Computed values

[Boltzmann equation in PBEsol] Ti6PtZn in Pm-3, temperature: 300 (remark: without scattering by electrons; metallic, and in good metals electrons carry most of the heat; the lattice part leaves out scattering by electrons, so may be too high): PBEsol-BTE ⟨κ_lat⟩ at 300 K = 10.70 W m⁻¹ K⁻¹, phonon thermal conductivity κph in the direction where it is lowest, from the Boltzmann equation with the PBEsol functional at 300 K = 10.70 W m⁻¹ K⁻¹, κL,max/κL,min at 300 K from the PBEsol phonon BTE = 1.00